{"compound": "heavily arsenic-doped Si3Ge (P-4m2) with 12.5% germanium-site substitution (1.5×10²¹ cm⁻³)", "system": "neutral dopants arranged periodically in an ordered alloy, fixed undoped r2SCAN cell, without spin-orbit interaction", "method": "r²SCAN", "remark": "the same calculation in HSE06 missed its lab check", "Drude effective mass of the dopant-free host with as many conduction electrons, modelled with rigid bands [m₀]": 0.461, "unscreened plasma frequency ħω_p (rigid-band model of the undoped host, same electron density) [eV]": 2.12}
{"compound": "Si3Ge (P-4m2) with As on 1.56% of the Ge sites (1.9×10²⁰ cm⁻³)", "system": "ordered alloy, periodic array of neutral dopants, at the undoped r2SCAN lattice, no spin-orbit coupling", "method": "LAK on r2SCAN geometries", "remark": "the same calculation in HSE06 missed its lab check; the sampled k-points may miss some valleys", "electron optical effective mass (undoped host, same electron concentration, jellium background) [m₀]": 0.444, "unscreened plasma frequency of the undoped host with the same number of electrons in a jellium background [eV]": 0.765}
{"compound": "SiGe (F-43m) with B on 3.7% of the Si sites (8.7×10²⁰ cm⁻³)", "system": "ordered alloy, periodic array of neutral dopants, at the undoped r2SCAN lattice, no spin-orbit coupling", "method": "TASK on r2SCAN geometries", "remark": "the same calculation in HSE06 missed its lab check", "conductivity effective mass of the undoped host with the same number of holes in the rigid-band model [m₀]": 0.301, "unscreened plasma frequency ħω_p (rigid-band model of the undoped host, same hole density) [eV]": 1.99}
{"compound": "Si3Ge (P-4m2 phase) in which phosphorus substitutes for 2.08% of the germanium (2.5×10²⁰ P atoms per cubic centimeter)", "system": "neutral dopants arranged periodically in an ordered alloy, fixed undoped r2SCAN cell, without spin-orbit interaction", "method": "TASK on r2SCAN geometries", "remark": "the same calculation in HSE06 missed its lab check", "Drude effective mass of the dopant-free host with as many conduction electrons, modelled with rigid bands [m₀]": 0.448, "unscreened plasma frequency ħω_p (rigid-band model of the undoped host, same electron density) [eV]": 0.880}
{"compound": "bulk SiGe (F-43m) in which Sb substitutes for 6.25% of the Ge (N_Sb = 1.5×10²¹ cm⁻³)", "system": "neutral dopants arranged periodically in an ordered alloy, fixed undoped r2SCAN cell, without spin-orbit interaction", "method": "r²SCAN", "remark": "the same calculation in HSE06 missed its lab check; the sampled k-points may miss some valleys", "electron optical effective mass (undoped host, same electron concentration, jellium background) [m₀]": 0.392, "unscreened plasma frequency of the undoped host with the same number of electrons in a jellium background [eV]": 2.27}
{"compound": "2H-MoTe2 (P63/mmc) with Ta on 12.5% of the Mo sites (1.6×10²¹ cm⁻³)", "system": "bulk layered crystal, periodic array of neutral dopants, at the undoped r2SCAN+rVV10 lattice, no spin-orbit coupling", "method": "HSE06 on r2SCAN+rVV10 geometries", "remark": "this method missed its lab check", "conductivity effective mass of the undoped host with the same number of holes in the rigid-band model [m₀]": 1.29, "unscreened plasma frequency ħω_p (rigid-band model of the undoped host, same hole density) [eV]": 1.31}
{"compound": "4H-SiC (P63mc) with a substitutional Ga concentration of 1.0×10²¹/cm³ (2.08% of Si lattice sites)", "system": "neutral impurity under periodic boundary conditions, hexagonal-layer site surrounded by 4 C, site-symmetry group 3m, cell held at the undoped r2SCAN lattice, without spin-orbit coupling", "method": "TASK on r2SCAN geometries", "remark": "the same calculation in HSE06 missed its lab check; another form is close in energy, and other methods may prefer it", "conductivity effective mass of the undoped host with the same number of holes in the rigid-band model [m₀]": 1.02, "unscreened plasma frequency ħω_p (rigid-band model of the undoped host, same hole density) [eV]": 1.17}
{"compound": "Si3Ge (space group P-4m2) in which Sb replaces 2.08% of the Si atoms (7.5×10²⁰ cm⁻³)", "system": "ordered alloy, periodic array of neutral dopants, site beside 2 Si and 2 Ge, at the undoped r2SCAN lattice, site symmetry mm2, no spin-orbit coupling", "method": "TASK on r2SCAN geometries", "remark": "the same calculation in HSE06 missed its lab check; another form is close in energy, and other methods may prefer it", "Drude effective mass of the dopant-free host with as many conduction electrons, modelled with rigid bands [m₀]": 0.433, "unscreened plasma frequency ħω_p (rigid-band model of the undoped host, same electron density) [eV]": 1.55}
{"compound": "Ta-doped 2H-WS2 (P63/mmc) with 4.17% of W sites substituted (7.7×10²⁰ cm⁻³)", "system": "bulk layered host at its undoped r2SCAN+rVV10 lattice constants, regularly spaced neutral dopants, without spin-orbit effects", "method": "TASK on r2SCAN+rVV10 geometries", "remark": "the same calculation in HSE06 missed its lab check", "conductivity effective mass of the undoped host with the same number of holes in the rigid-band model [m₀]": 0.760, "unscreened plasma frequency ħω_p (rigid-band model of the undoped host, same hole density) [eV]": 1.18}
{"compound": "Si3Ge (space group P-4m2) in which Sb replaces 3.12% of the Ge atoms (3.8×10²⁰ cm⁻³)", "system": "neutral dopants arranged periodically in an ordered alloy, fixed undoped r2SCAN cell, without spin-orbit interaction", "method": "HSE06 on r2SCAN geometries", "remark": "this method missed its lab check", "Drude effective mass of the dopant-free host with as many conduction electrons, modelled with rigid bands [m₀]": 0.422, "unscreened plasma frequency ħω_p (rigid-band model of the undoped host, same electron density) [eV]": 1.11}
{"compound": "F-43m SiGe containing 8.7×10²⁰ cm⁻³ of Al_Ge defects (3.7% of Ge sites)", "system": "neutral dopants arranged periodically in an ordered alloy, fixed undoped r2SCAN cell, without spin-orbit interaction", "method": "LAK on r2SCAN geometries", "remark": "the same calculation in HSE06 missed its lab check", "conductivity effective mass of the undoped host with the same number of holes in the rigid-band model [m₀]": 0.342, "unscreened plasma frequency ħω_p (rigid-band model of the undoped host, same hole density) [eV]": 1.87}
{"compound": "F-43m SiGe containing 8.7×10²⁰ cm⁻³ of B_Ge defects (3.7% of Ge sites)", "system": "neutral dopants arranged periodically in an ordered alloy, fixed undoped r2SCAN cell, without spin-orbit interaction", "method": "LAK on r2SCAN geometries", "remark": "the same calculation in HSE06 missed its lab check", "conductivity effective mass of the undoped host with the same number of holes in the rigid-band model [m₀]": 0.342, "unscreened plasma frequency ħω_p (rigid-band model of the undoped host, same hole density) [eV]": 1.87}
{"compound": "Ta-doped 2H-WSe2 (P63/mmc) with 4.17% of W sites substituted (6.7×10²⁰ cm⁻³)", "system": "bulk layered host at its undoped r2SCAN+rVV10 lattice constants, regularly spaced neutral dopants, without spin-orbit effects", "method": "LAK on r2SCAN+rVV10 geometries", "remark": "the same calculation in HSE06 missed its lab check", "conductivity effective mass of the undoped host with the same number of holes in the rigid-band model [m₀]": 0.829, "unscreened plasma frequency ħω_p (rigid-band model of the undoped host, same hole density) [eV]": 1.06}
{"compound": "bulk SiGe (F-43m) in which Sb substitutes for 6.25% of the Si (N_Sb = 1.5×10²¹ cm⁻³)", "system": "neutral dopants arranged periodically in an ordered alloy, fixed undoped r2SCAN cell, without spin-orbit interaction", "method": "TASK on r2SCAN geometries", "remark": "the same calculation in HSE06 missed its lab check", "Drude effective mass of the dopant-free host with as many conduction electrons, modelled with rigid bands [m₀]": 0.383, "unscreened plasma frequency ħω_p (rigid-band model of the undoped host, same electron density) [eV]": 2.30}
{"compound": "Si (Fd-3m) with Al on 3.12% of the Si sites (1.5×10²¹ cm⁻³)", "system": "periodic array of neutral dopants, at the undoped r2SCAN lattice, no spin-orbit coupling", "method": "r²SCAN", "remark": "the same calculation in HSE06 missed its lab check", "conductivity effective mass of the undoped host with the same number of holes in the rigid-band model [m₀]": 0.393, "unscreened plasma frequency ħω_p (rigid-band model of the undoped host, same hole density) [eV]": 2.33}
{"compound": "SiGe (F-43m) with Sb on 1.56% of the Ge sites (3.7×10²⁰ cm⁻³)", "system": "ordered alloy, periodic array of neutral dopants, at the undoped r2SCAN lattice, no spin-orbit coupling", "method": "r²SCAN", "remark": "the same calculation in HSE06 missed its lab check", "Drude effective mass of the dopant-free host with as many conduction electrons, modelled with rigid bands [m₀]": 0.333, "unscreened plasma frequency ħω_p (rigid-band model of the undoped host, same electron density) [eV]": 1.23}
{"compound": "As-doped 2H-WSe2 (P63/mmc) with 2.08% of Se sites substituted (6.7×10²⁰ cm⁻³)", "system": "bulk layered host at its undoped r2SCAN+rVV10 lattice constants, regularly spaced neutral dopants, without spin-orbit effects", "method": "HSE06 on r2SCAN+rVV10 geometries", "remark": "this method missed its lab check; the sampled k-points may miss some valleys", "hole optical mass in the jellium-doped pure host at equal carrier density [m₀]": 0.757, "unscreened plasma energy of the undoped host at the same hole concentration with a jellium background [eV]": 1.11}
{"compound": "antimony-doped 3C-SiC (F-43m) with [Sb_Si] = 7.6×10²⁰ cm⁻³ (1.56% of that sublattice)", "system": "periodic dopants in charge state q = 0, undoped lattice parameters from r2SCAN, w/o SOC", "method": "TASK on r2SCAN geometries", "remark": "the same calculation in HSE06 missed its lab check", "Drude effective mass of the dopant-free host with as many conduction electrons, modelled with rigid bands [m₀]": 0.322, "unscreened plasma frequency ħω_p (rigid-band model of the undoped host, same electron density) [eV]": 1.80}
{"compound": "2H-phase WSe2 (P63/mmc) with 12.5% substitution of Ta for W (dopant density 2.0×10²¹ cm⁻³)", "system": "bulk layered host at its undoped r2SCAN+rVV10 lattice constants, regularly spaced neutral dopants, without spin-orbit effects", "method": "TASK on r2SCAN+rVV10 geometries", "remark": "the same calculation in HSE06 missed its lab check", "conductivity effective mass of the undoped host with the same number of holes in the rigid-band model [m₀]": 0.867, "unscreened plasma frequency ħω_p (rigid-band model of the undoped host, same hole density) [eV]": 1.79}
{"compound": "1.56 at.% Te-substituted Si (Fd-3m, impurity density 7.7×10²⁰ cm⁻³)", "system": "periodic dopants in charge state q = 0, undoped lattice parameters from r2SCAN, w/o SOC", "method": "TASK on r2SCAN geometries", "remark": "the same calculation in HSE06 missed its lab check", "Drude effective mass of the dopant-free host with as many conduction electrons, modelled with rigid bands [m₀]": 0.360, "unscreened plasma frequency ħω_p (rigid-band model of the undoped host, same electron density) [eV]": 2.44}
{"compound": "heavily tellurium-doped Si3Ge (P-4m2) with 4.17% silicon-site substitution (1.5×10²¹ cm⁻³)", "system": "ordered alloy, periodic array of neutral dopants, site beside 2 Si and 2 Ge, at the undoped r2SCAN lattice, site symmetry mm2, no spin-orbit coupling", "method": "HSE06 on r2SCAN geometries", "remark": "this method missed its lab check; another form is close in energy, and other methods may prefer it", "Drude effective mass of the dopant-free host with as many conduction electrons, modelled with rigid bands [m₀]": 0.434, "unscreened plasma frequency ħω_p (rigid-band model of the undoped host, same electron density) [eV]": 3.10}
{"compound": "F-43m SiGe containing 7.3×10²⁰ cm⁻³ of P_Si defects (3.12% of Si sites)", "system": "neutral dopants arranged periodically in an ordered alloy, fixed undoped r2SCAN cell, without spin-orbit interaction", "method": "LAK on r2SCAN geometries", "remark": "the same calculation in HSE06 missed its lab check", "Drude effective mass of the dopant-free host with as many conduction electrons, modelled with rigid bands [m₀]": 0.376, "unscreened plasma frequency ħω_p (rigid-band model of the undoped host, same electron density) [eV]": 1.64}
{"compound": "heavily P-doped Si3Ge (P-4m2, doping level 1.5×10²¹ cm⁻³, 12.5% of Ge replaced)", "system": "neutral dopants arranged periodically in an ordered alloy, fixed undoped r2SCAN cell, without spin-orbit interaction", "method": "TASK on r2SCAN geometries", "remark": "the same calculation in HSE06 missed its lab check", "Drude effective mass of the dopant-free host with as many conduction electrons, modelled with rigid bands [m₀]": 0.453, "unscreened plasma frequency ħω_p (rigid-band model of the undoped host, same electron density) [eV]": 2.14}
{"compound": "SiGe (F-43m) with Ga on 3.12% of the Ge sites (7.3×10²⁰ cm⁻³)", "system": "ordered alloy, periodic array of neutral dopants, at the undoped r2SCAN lattice, no spin-orbit coupling", "method": "TASK on r2SCAN geometries", "remark": "the same calculation in HSE06 missed its lab check", "conductivity effective mass of the undoped host with the same number of holes in the rigid-band model [m₀]": 0.293, "unscreened plasma frequency ħω_p (rigid-band model of the undoped host, same hole density) [eV]": 1.86}